Simulation summary

the nickel(111)/palladium monosilicide (011) (MnP structure) interface was studied in r2SCAN+rVV10, where its spacing equals 1.62 Å.